DFT results

- silicon-I, Mg(Si) center, charge -1, spin 1/2, about C3v symmetry, nucleus: Si with 4 Si at 2.32 to 2.36 Å, 2.32 Å from the atom with the most spin, mean of 3 alike: PBEsol on HSE06 geometries site spin magnetisation (Voronoi-cell integration) 0.023 electrons
- cadmium sulfide (CdS) (P6_3mc, no. 186), 1/3[2-1-10](0001) slip, shuffle set: r²SCAN (remark: not checked against measurements) unstable stacking fault energy γ_usf with in-plane relaxation also allowed 487 mJ/m², fraction of the full slip at which the generalized stacking fault energy peaks, also relaxed laterally 0.5
- pristine TiN(100), reaction [C4H7O]* + MoF6 → F* + [C4H7O]MoF5* at a full inhibitor layer of butanal (bound by butanal → C4H7O* + ½ H2; 5.6 per nm²), 1.78 nm² supercell, gas pressure 10 Pa: transition-state theory on optB88-vdW//r²SCAN+rVV10 (remark: not checked against measurements; from a constrained structure, not a true saddle; its electronic state is in doubt; other bonds change too; the adsorbed precursor is ionized, so this holds only at about one per cell; the top may be a constrained point on the way into the layer; with estimated vibrations) log10(r_net / s⁻¹) per site at 250 °C, competing reactions neglected -0.3, log10(r_net / s⁻¹) per site at 400 °C, competing reactions neglected 0.5, log10(r_net / s⁻¹) per site at 550 °C, competing reactions neglected -0.2
- free pair of neutral argon and potassium atoms, lowest-energy state found, separate α and β spatial orbitals: scalar-relativistic Hartree-Fock (remark: unlike r2SCAN's) number of unpaired electrons (nα − nβ) at r = 0.25 Å 3, number of unpaired electrons (nα − nβ) at r = 0.4 Å 3, number of unpaired electrons (nα − nβ) at r = 0.45 Å 3, number of unpaired electrons (nα − nβ) at r = 1 Å 3
- amorphous hydrogenated silicon nitride (SiN:H) with 20 atomic percent hydrogen (simulation cell Si44N62H26), one Ar atom, solute at rest in its lowest-energy site in one amorphous cell, centred 2.73 Å from the nearest atom of the solute-free host, minimum solute–host separation r(Ar–H) = 2.73 Å: r²SCAN+rVV10 (remark: the glass is a bond-switching model) guest harm. vib. freq. (highest, glass fixed) 50 cm-1, 2nd highest harmonic eigenfrequency of the guest with the glass immobilised 30 cm-1, 3rd highest harmonic frequency of the guest (host atoms fixed) 20 cm-1
- wurtzite AlN with Zn on 25% of the cation sites and Zr on 25% of the cation sites, stress-free, one quasi-random Al24Zn12Zr12N48 cell: GGA-PBEsol (remark: not checked against measurements) unit-cell dimension a 3.291 Å, c-axis lattice parameter 5.044 Å
- ruthenium (Ru) (P6_3/mmc, no. 194), 1/3[1-100](0001) slip: PBEsol on r²SCAN geometries (remark: not checked against measurements) unstable SFE with out-of-plane relaxation only 1048 mJ/m², generalized stacking fault energy (GSFE) at the end of the slip path, relaxed only normal to the fault plane 664 mJ/m²
- AlN (P63mc), ordered alloy with Y on 1 of 2 Al sites, wurtzite structure, neutral AlYN2 cell of symmetry P3m1, Y fills whole (0001) planes, in shear on (10-10) along [-12-10], other stresses relaxed: r²SCAN smallest aluminum–nitrogen separation at maximum stress between atoms that were neighbours at zero strain 1.84 Å, max. Al-N interatomic distance at max. stress (zero-strain neighbor list) 2.25 Å, smallest yttrium–nitrogen separation at maximum stress between atoms that were neighbours at zero strain 2.16 Å, max. Y-N interatomic distance at max. stress (zero-strain neighbor list) 2.34 Å
- CHC(O)CO on the (111) surface of copper: rev-vdW-DF2 net Bader charge of the adsorbate -0.67 e, ΔWF on adsorption, 0.9 nm² per adsorbate 0.83 eV, ω_max of the adsorbate (harmonic) 2842 cm-1
- α-cristobalite SiO2(101) with 4.9 single silanols per nm², etch step (*CH2)(*O)2SiF + HF(g) + NH3(g) → (*CH2)(*O)SiF2 + *OH + NH3(g) (HF breaking the Si-O back bond, with NH3 as the proton's relay; CH2 in place of one of the site's O neighbours), 1.63 nm² cell: r²SCAN+rVV10 (remark: a lower adsorbed state, with the proton already passed, may exist) zero-point energy correction to the barrier relative to the adsorbed reactant 0.05 eV, change in zero-point energy on co-adsorption of the two molecules before they react 0.15 eV
- gas-phase dissociative electron attachment e⁻ + Mo(O)EtCl → Mo(O)Et⁻ + Cl: r²SCAN-D4//ωB97X-D3(BJ) (remark: not checked against measurements; a ground state's spin is unsure) minimum energy thermochemically required for the reaction at 0 K 3.78 eV
- free pair of neutral fluorine and manganese atoms, b = 0 trajectory on the lowest electronic state found, as a function of relative translational energy: scalar-relativistic LDA (remark: not checked against measurements) minimum internuclear distance at a collision energy of 1 eV 1.277 Å, minimum internuclear distance at a collision energy of 3 eV 1.238 Å, minimum internuclear distance at a collision energy of 10 eV 1.140 Å, minimum internuclear distance at a collision energy of 30 eV 0.975 Å, minimum internuclear distance at a collision energy of 100 eV 0.747 Å, minimum internuclear distance at a collision energy of 300 eV 0.562 Å
- Al substituting for Co at the coincidence interface of Si-terminated CoSi2(111) with N-terminated WC-type TaN(0001), 1 solute per 0.86 nm², 7:12 surface unit cell match, twist angle 10.9°, TaN strain -2.2% and -2.2%: RPBE (remark: the same calculation in r2SCAN missed its lab check; an idealized interface, with no sites tried inside the TaN; a lower structure may exist; the clean interface may be only metastable; the conductor would break within itself first; the fracture surfaces are metastable) Rice-Wang change in cleavage work per impurity atom (negative when embrittling), impurity left on the TaN side of the cleaved interface -0.44 eV
- Cu(C2O4)2(H2O)²⁻ ion in water solution, square pyramidal, doublet, ligand bound by 4 carboxyl O; ligand, in any protonation state: oxalate: B3LYP-D4/C-PCM with no outer waters bond length r(O-H) at the H bearing the most positive charge 0.970 Å, zero-point energy (ZPE) 198.9 kJ mol⁻¹, ligancy of Cu 5
- ALD surface step Si2H6* + Cl* → SiH3SiH2* + HCl* on the Ni-terminated δ-Ni2Si(100) slab (b < a < c convention): optB88-vdW//rev-vdW-DF2 (remark: not checked against measurements; a bond is so stretched that an adsorbate may be little more than its pieces) reaction energy for separately adsorbed reactants and products 0.94 eV
- wurtzite GaN containing 8.33 at.% indium relative to total cations, (0001) layer biaxially strained by +3%, one Ga44In4N48 quasirandom cell, no configurational averaging: LDA (remark: the same calculation in r2SCAN+rVV10 missed its lab check) ordinary component of the high-frequency dielectric tensor, E ⊥ c 6.18, high-frequency relative permittivity ε∞ along c 6.13
- one palladium atom on an unsupported 1T-phase PtS2 monolayer with one sulfur vacancy on the upper side: HSE06+rVV10 on r²SCAN+rVV10 geometries (remark: not checked against measurements) penetration barrier from above, relative to the landing site 3.96 eV, activation energy for passing through the sheet from below, starting from the landing site 2.22 eV
- a Ga dangling bond (backed by three N) near the interface of SiO2 on the polar faces of Al0.25Ga0.75N, 0.6 Å into the Al0.25Ga0.75N from interface 1, the metal face, (0001), of Al0.25Ga0.75N against SiO2, total charge 0, reaction: Ga• + HCl → Ga-Cl + H: LC-ωPBE + transition-state theory with a kT/h prefactor (remark: one path at one site in one model; the released atom ends up bonded, not free; an end point may not be fully relaxed; may include a change elsewhere in the stack; more than one step, with one saddle converged; not checked against measurements) zero-point-corrected log10 of the reverse reaction rate in s⁻¹ at 125 °C 2.4, zero-point-corrected log10 of the reverse reaction rate in s⁻¹ at 400 °C 6.9
- organosilicate glass (SiCOH) with CH3/Si = 1 (Si22C22O33H66 model), one H2 molecule, in the limiting constriction of one cell, whose centre lies 1.28 Å from the nearest atom of the undistorted network, shortest contact 2.20 Å for H···H: rev-vdW-DF2 on r²SCAN+rVV10 geometries (remark: not checked against measurements; the glass is a bond-switching model) overall permeation barrier along the optimal minimum-energy path (MEP) through the glass, referenced to the isolated gas species 0.22 eV, activation energy for diffusion, from the most stable site to the top of the easiest path through the glass 0.34 eV
- free pair of neutral sulfur and iodine atoms, state: lowest found, energy reference: free atoms: scalar-relativistic PBE0 (remark: not checked against measurements) V(r = 0.25 Å) 8866.0 eV, V(r = 0.3 Å) 5917.0 eV, V(r = 0.35 Å) 4024.7 eV, V(r = 0.4 Å) 2824.3 eV, V(r = 0.45 Å) 2052.8 eV, V(r = 0.5 Å) 1539.0 eV
- rearranged model of OH-containing a-InGaZnO4 with HCl adsorbed at an areal density of 0.9 nm⁻², removal of one surface atom as H2O(g), surface area of 1.16 nm² per cell: RPBE//r²SCAN+rVV10 (remark: not checked against measurements; a rebuilt layer, which a real surface needn't reach; an upper bound; one patch of a glass that a learned potential made) energy of removal at the most favourable site found, using surface ligands where any are needed 0.39 eV
- fluorine-terminated m-HfO2(-111) with a F surface density of 18.3 nm⁻², reaction Hf* + 4 F* + 3 H(Me2amd)(g) → Hf vacancy + HfF(Me2amd)3(g) + 3 HF(g) (Me2amd = N,N'-dimethylacetamidinate) at a top Hf atom (originally bonded to already come out onto the surface, 6.3 Å from its site, and has 6 F), restructured surface, 1.31 nm² supercell: rev-vdW-DF2//r²SCAN+rVV10 (remark: r2SCAN+rVV10 missed its lab check on which materials etch; the surface has many rebuilt forms, and lower ones may exist; the surface is metastable, as it has a lower form) total reaction energy per atom removed 3.56 eV
- 4H-SiC(0001) that is otherwise covered with H, reaction NH2* → NH* + H* (decomposition of an adsorbed fragment; the group's H moves to a surface Si atom that is two bonds from its site) at two neighbouring top atoms (Si-NH2 and bare Si), A = 0.98 nm² per surface cell: r²SCAN+rVV10 zero-point correction to the activation barrier -0.17 eV, ΔE_ZPE of the reaction -0.13 eV
- gas-phase reaction MnCp2 → MnCp + Cp: a collision-limit estimate on r²SCAN-D4//PBE0-D3(BJ) (remark: not checked against measurements; a ground state's spin is unsure) upper-limit estimate of log10(k∞ / s⁻¹) at T = 200 °C -11.7, upper-limit estimate of log10(k∞ / s⁻¹) at T = 300 °C -6.4, upper-limit estimate of log10(k∞ / s⁻¹) at T = 400 °C -2.7
- cobalt monosilicide (CoSi) (P2_13, no. 198), free-standing (100) nanofilm (thickness 0.66 nm), 12 atomic layers, both surfaces Co/Si-terminated and cleaved 0.87 Å above the next Co/Si layer: PBEsol on rescaled r²SCAN geometries (remark: not checked against measurements) energy ΔE above the bulk crystalline phase (T = 0 K) 0.454 eV per atom, energy relative to bulk, normalised to the nominal surface area (T = 0 K) 2.27 J m-2
- zinc-blende BP (F-43m), N on P's site: DD-RSH-CAM only stable charge state 0.00 e
- SiF2I* → SiF2* + I* on the Si-terminated TaSi2(10-12) surface: r²SCAN+rVV10//rev-vdW-DF2 (remark: the same calculation in rev-vdW-DF2 missed its lab check) forward activation barrier from the adsorbed reactant 0.15 eV
- [NiCl2(H2O)4](aq), triplet state, octahedral geometry: ωB97M-V/SMD//B3LYP-D4 with no outer waters E_HOMO -9.389 eV, LUMO level (possibly a diffuse orbital) 0.582 eV, solvation energy ΔE_solv in implicit solvent -131.3 kJ mol⁻¹, dipole moment μ 9.58 D
- hydrogen interstitial defect in a-Ga-Zn-O, Ga/Zn = 1/2: HSE06 (relaxed in HSE06) (remark: a learned potential made the glass; not checked against measurements; in r2SCAN it would probably ionise first at some sites) spread (1σ) over sites in the smallest single-hop diffusion barrier of H among the cations, charge state -1 0.33 eV
- gas-phase dissociation PH2(SMe) → PH2 + SMe: ωB97M-V//ωB97X-D3(BJ) (remark: not checked against measurements) bond dissociation energy (BDE) at 0 K 2.75 eV
- the reaction MoO(NH2)Cl3* + H* → MoO(NH2)Cl2* + HCl* on Mo/N-terminated β-Mo2N(001): harmonic transition-state theory on rev-vdW-DF2 (remark: this method missed its lab check on barriers; close to its periodic image, so may depend on the cell's size; probably too high; only an estimate, as no saddle converged) log₁₀(k1/s⁻¹), forward step, per site with θ = 1 for each adsorbed reactant, T = 200 °C -0.4, log₁₀(k1/s⁻¹), forward step, per site with θ = 1 for each adsorbed reactant, T = 300 °C 2.2, log₁₀(k1/s⁻¹), forward step, per site with θ = 1 for each adsorbed reactant, T = 400 °C 4.1, log10(k_rev/s⁻¹) at 300 °C, per site at unit coverages 11.4
- polar Pca2₁ phase of Hf0.5Zr0.5O2 with 3.12 cat.% In and 3.12 cat.% Ta, stress-free, one SQS (Hf15Zr15InTaO64), homogeneous switching, polar layers become spacers and spacers become polar: GGA-PBEsol (remark: not checked against measurements) ΔE between final and initial polarization states, E_final − E_initial, with dopants kept on their original sites -0.5 meV per formula unit, ½ΔP on switching, c-axis component 54.2 μC cm⁻²